chlorinated rutile TiO2(110), with 2.6 terminal Cl and 2.6 bridging Cl per nm², surface Ti atom (bonded to 5 O and Cl; 2.7 Å below the adsorbate-free surface's top heavy atom) beside reacted F2 (split into 2 × F (on Ti)), areal coverage of 0.87 per square nanometer
functional: PBEsol ΔSCF on r2SCAN+rVV10 geometries
remark: its lab check passed, but had no case like this; the substrate's Ti line converged slowly; other products may be lower; less sure, as electrons probably drifted into a level that the hole pulls down; less sure for a transition metal in a compound
Ti 2p3/2 chemical shift referenced to the substrate's own Ti 2p3/2 line: -0.19 eV